Formula, Space group, System, Functional, Remark, Result
cubic AuAl2 intermetallic, Fm-3m, Si(Au) center, r²SCAN, not checked against measurements, dissolution energy of Si with elemental bulk Si and Au as reference states 1.39 eV
beta-Ga2O3, C2/m, "Ge(Ga)–C(O), ground-state configuration in each charge state", DD-r2SCAN, not checked against measurements, "lowest principal value of the defect elastic dipole, q = +1, Fermi energy at the valence-band maximum (expansion positive) -7.4 eV; P_2 (principal elastic dipole components ordered P_1 ≤ P_2 ≤ P_3, positive = expansive), q = +1, E_F = E_VBM 8.4 eV; largest elastic dipole eigenvalue at charge +1, Fermi energy at the valence-band maximum (positive if the lattice expands) 10.3 eV"
β-Si3N4 (0001) surface without adsorbates, -, "C atom (bonded to 3 H and C; one of 4 alike) of intact adsorbed Zr(NEtMe)4, θ = 0.67 nm⁻²", PBEsol ΔSCF on r2SCAN+rVV10 geometries, "its lab check passed, but had no case like this; the surface is metastable, as it has a lower form; partly dissociated, with a bond stretched by over 18%", "C 1s BE (vs. E_vac of the adsorbate-free surface, one-point calibration to experiment) 290.45 eV"
V at a Σ = 11 (332)[1-10] symmetric tilt GB in body-centred cubic Mo, -, "Mo substitutional site, 3.8 Å off the boundary plane, 1 solute/0.93 nm²", r²SCAN, this method missed its lab check, "solute binding energy relative to a substitutional site in bulk Mo, negative if bound 0.11 eV"
bare (100)-oriented copper surface, -, "Ge atom (in GeH3; bonded to 3 H, and to 4 Cu of the surface) of reacted GeH4 (split into GeH3 (on Cu) and H (on Cu)), θ = 0.99 nm⁻²", PBEsol ΔSCF on r2SCAN+rVV10 geometries, not checked against measurements; a 3p hole stands in for the 3d one; other products may be lower, work-function-corrected Ge 3d5/2 binding energy shift vs. Ge with 4 bonded H neighbours in GeH4 vapour (Φ of the adsorbate-free surface added) -2.53 eV
In solute at the (10-13)[1-210] symmetrical tilt grain boundary in hcp Ru, -, solute coverage of one atom per 0.67 nm², RPBE, only its sign in r2SCAN was checked against measurements, "Rice-Wang change in cleavage work per impurity atom (negative when embrittling), impurity left in place on cleavage -1.81 eV"
As dangling bond (backed by two Ga and one As) with S in place of the As near the interface of Al2O3 on As-terminated GaAs(001), -, "interface 2: GaAs(001)/Al2O3, lower GaAs face, As termination, 1.2 Å into GaAs", HSE06, one site in one model; this method missed its lab check, (0/-1) charge transition level above the VBM of GaAs 0.92 eV; (-1/-2) charge transition level above the VBM of GaAs 0.95 eV
gallium arsenide GaAs, -, "Ti(Ga) center, neutral charge state with 1 unpaired electron", r²SCAN, -, off-center displacement of Ti 0.01 Å
tetragonal tungsten silicide WSi2, I4/mmm, "free-standing 4.09 nm thick (110) film, 18-layer slab", PBEsol + non-self-consistent spin-orbit coupling on rescaled r2SCAN geometries, -, Fermi-level DOS per atom 0.209 states/(eV atom)
cubic aluminum arsenide AlAs, F-43m, "stretched along [111] with all other stress components relaxed to a constant 4 GPa hydrostatic pressure, stress and strain in excess of their hydrostatic values", r²SCAN, -, transverse strain along [1-10] at 1% tensile strain -0.2 %; transverse strain along [1-10] at 2.5% tensile strain -0.6 %; transverse strain along [1-10] at 5% tensile strain -1.0 %; transverse strain along [1-10] at 7.5% tensile strain -1.5 %; transverse strain along [1-10] at 10% tensile strain -1.8 %; transverse strain along [1-10] at 12.5% tensile strain -2.1 %
a free-standing (100) film of 6 cation layers cut from polar orthorhombic (Pca21) Hf0.5Zr0.5O2, -, "polar axis c, Hf and Zr in alternate planes, 1×2 cell, bare, doped with 2 Nd for Hf and 1 O vacancy per 51 Å² cell, dopants in the outermost cation layer at the face with the lower vacuum level before doping", LDA on r2SCAN+rVV10 geometries, the same calculation in r2SCAN+rVV10 missed its lab check; the doped film is only metastable; the doped film is only metastable with the dopants in the middle, "neodymium segregation energy relative to the mid-slab position, negative values favorable -0.863 eV per Nd"
aluminum nitride AlN, -, "N(i)–S(N), charge 0, Cs symmetry, local vibrational mode: the highest of 2, shared by the defect's S and N", PBEsol at r2SCAN's lattice, may lie within the host's longitudinal optical band, "ω_harm (72-site cell, 1 k-point) 901 cm-1"
a Ga dangling bond (backed by three As) near the interface of HfO2 on GaAs(110), -, "1.0 Å into the GaAs from interface 1, the upper (110) face of GaAs against HfO2, total charge +1, reaction: Ga-H → bare Ga + H in a nearby bond", r2SCAN + transition-state theory with a kT/h prefactor, one path at one site in one model; the bonds that change differ from those named; not checked against measurements, common logarithm of the zero-point-corrected back-reaction rate in s⁻¹ at 125 °C 10.1; common logarithm of the zero-point-corrected back-reaction rate in s⁻¹ at 400 °C 11.5
ordered Hf0.5Zr0.5O2, P-1, "Pd(Zr) center, ordered alloy", DD-RSH-CAM, less sure for a partly filled d or f shell, E(0/−) - E_VBM 2.63 eV; E_CBM - E(0/−) 3.90 eV; E(−/2−) - E_VBM 3.01 eV; E_CBM - E(−/2−) 3.52 eV; E(2−/3−) - E_VBM 4.82 eV; E_CBM - E(2−/3−) 1.71 eV
amorphous In-Ga-Zn-O (In:Ga:Zn = 3:2:1), -, "O atom (bonded to 2 In and 1 Ga; 3.09 Å from the defect) at an O vacancy holding one H (charge +1; as H on metal; the missing O was bonded to 2 In and 1 Ga; nearest metals In at 1.9 Å, In at 2.1 Å, Ga at 2.7 Å, Ga at 3.1 Å and Ga at 3.4 Å)", LAK on r2SCAN geometries, such values missed their lab check; a learned potential made the glass, electric quadrupole coupling constant C_Q of the O-17 nucleus 4.49 MHz
V(110)/w-Al0.75Sc0.25N(0001)/V(110) capacitor in short circuit, -, "thickness 8 cation planes, ordered alloy, minority cation in zigzag chains, electrode bcc V strained to match the film, single polar domain", r2SCAN+rVV10, not checked against measurements, minimum in-plane principal strain applied to the electrode to match the film (positive for tension) -1.3 %; maximum principal strain of the electrode matched to the film (tensile positive) 5.3 %